Simulation summary

[GGA-PBEsol] single Ni adatom at an A step (with a square microfacet) of Ru(0001): energy at the step's foot relative to the terrace = -0.974 eV
[GGA-PBEsol] single Cu adatom at an A step (with a square microfacet) of Rh(111): energy at the step's foot relative to the terrace = -0.875 eV
[r2SCAN+rVV10] single Cu adatom at a B-type step on Cu(111) with Al in every other edge site (remark: the added element's arrangement is assumed): energy at the step's foot relative to the terrace = -0.689 eV
[r2SCAN+rVV10] single Ru adatom at an A step (with a square microfacet) of Ir(111) (remark: functionals disagree on its spin): energy at the step's foot relative to the terrace = -1.497 eV
[GGA-PBEsol] a single Mo adatom at a close-packed step, with Mg in every second site of its edge, of Mo(110) (remark: the adatom is metastable, as it's lower once it enters or rearranges the surface; the added element's arrangement is assumed): energy at the step's foot relative to the terrace = -0.751 eV